DFT results

We ran HSE06 on Al on Hf's site in a stack of amorphous HfO2 between TiN(001) electrodes with 5.2 more O per nm² (5.6 Å from the electrode's outer plane at interface 1, in the amorphous HfO2, at a site bonded to 7 O, 8.6×10¹³ per cm²) (remark: one site in one model) and found that its stable charge state for E_F at the electrode Fermi level is -1 e, its defect-to-electrode electron transfer (Bader charge analysis) is -0.36, its nearest-neighbor distance of the Al atom, to O is 1.85 Å and its net atomic charge of Al from Bader analysis is 2.59 e. When Al on Hf's site in a stack of amorphous HfO2 and amorphous SiO2 between TiN(001) electrodes with 1.7 more O per nm² (11.1 Å from the electrode's outer plane at interface 1 (with the amorphous HfO2) and 1.1 Å from the boundary between the oxides, in the amorphous HfO2, at a site bonded to 6 O, 8.6×10¹³ per cm²) is calculated with HSE06 (remark: one site in one model), the stable charge state for E_F at the electrode Fermi level is -1 e, the defect-to-electrode electron transfer (Bader charge analysis) is -0.42, the nearest-neighbor distance of the Al atom, to O is 1.74 Å and the net atomic charge of Al from Bader analysis is 2.59 e. When the C_O substitutional defect in the TiN(001)/m-ZrO2(010)/TiN(001) heterostructure with 5.5 O/nm² in excess (interface 1, m-ZrO2 side, 10.0 Å from the electrode's surface plane, site bonded to 3 Zr, 9.2×10¹³ /cm²) is calculated with r2SCAN (remark: one site in one model), the stable charge state for E_F at the electrode Fermi level is -1 e, the defect-to-electrode electron transfer (Bader charge analysis) is -0.34, the net atomic charge of C from Bader analysis is -1.42 e and the nearest-neighbor distance of the C atom, to Zr is 2.08 Å. When substitutional H_O in the a-SiO2-based stack between Ru(0001) electrodes, O excess 1.1 nm⁻² (within the amorphous SiO2 layer, d = 10.3 Å from the electrode's outermost plane, interface 1, 2 Si neighbours, 10.5×10¹³ cm^-2) is calculated with LAK (remark: one site in one model; another charge is nearly as low), the stable charge state for E_F at the electrode Fermi level is 0.00 e, the defect-to-electrode electron transfer (Bader charge analysis) is 0.00 and the net atomic charge of H from Bader analysis is -0.72 e.